TlBi2 in P6/mmm, #191 by SevenNet-0 (machine-learned potential) -> compression modulus 34 GPa
Bi2OS2 in P4/nmm, #129 by r2SCAN+D3(BJ) -> compression modulus 71 GPa